First-principles data

Crystal, Symmetry, Case, Theory, Remark, Surface energy [J m⁻²]
N2NbTa, P-6m2, "(11-20) surface, 6.0 Å film", PET-OMAD-S (machine-learned potential), -, 2.5
h-Al2Ti, -, "(010) surface, 6.1 Å film", PBEsol, doubtful: it includes the strain energy of another functional's geometry, 1.8
AsInPt2, Pmn2_1, "(100) surface, 5.6 Å film", MACE-MPA-0 (machine-learned potential), -, 0.9
CCrN2Nb2, Immm, "(001) surface, 13.8 Å film", PBEsol, -, 2.0
CdMg2S5Zn2, R3m, "(11-20) surface, 7.9 Å film", PET-OMat-S (machine-learned potential), -, 0.4
Cu3Al, Pmmn, "(100) surface, 8.3 Å film", r²SCAN, -, 1.5
As2GaIn2Sb, Cm, "(010) surface, 8.6 Å film", PET-OMat-S+D3(BJ) (machine-learned potential), -, 0.6
Pb4Se5Sn, R-3m, "(010) surface, 8.6 Å film", LDA, -, 0.4
Cu5Zn, P-3m1, "(10-10) surface, 8.8 Å film", PET-OMat-S (machine-learned potential), -, 1.4
rocksalt HfN, -, "(001) surface, 11.3 Å film", PBE+rVV10L, doubtful: it includes the strain energy of another functional's geometry, 1.8
NiSi, Pmmn, "(010) surface, 14.6 Å film", r2SCAN+rVV10, doubtful: it includes the strain energy of another functional's geometry, 2.0
Cl2CsI, R-3m, "(10-10) surface, 3.6 Å film", PBEsol, -, 0.1
GeO4Sn, P2_1/c, "(001) surface, 9.8 Å film", rigid-ion Morse (force field), -, 2.1
C40 Si2Ta, P6_422, "(0001) surface, 13.1 Å film", vdW-DF2, doubtful: it includes the strain energy of another functional's geometry, 1.9
AsNiRh, P4/nmm, "(100) surface, 3.6 Å film", PBE, doubtful: it includes the strain energy of another functional's geometry, 1.3
AlGa3N4, Cm, "(010) surface, 8.0 Å film", PBE, -, 1.8
ε-TiH2, I4/mmm, "(101) surface, 12.6 Å film", PET-OMAD-S (machine-learned potential), -, 1.4
MoTaW, Fmm2, "(110) surface, 3.9 Å film", EAM (force field), -, 2.7
O4TiZr, C2/m, "(001) surface, 7.2 Å film", LDA, doubtful: it includes the strain energy of another functional's geometry, 1.7
SiTi, Cmmm, "(100) surface, 10.9 Å film", PBE, doubtful: it includes the strain energy of another functional's geometry, 1.5
FeAs2, Pnnm, "(010) surface, 11.7 Å film", PBE, doubtful, 1.3
Al4La, I4/mmm, "(100) surface, 8.7 Å film", PET-MAD-S 1.6 (machine-learned potential), -, 1.0
HfZrSi2, Pmc21, "(010) surface, 5.3 Å film", PET-MAD-S 1.6 (machine-learned potential), -, 2.3
Ga2AlSb3, P3m1, "(11-20) surface, 8.8 Å film", PET-MAD-S 1.6 (machine-learned potential), -, 0.6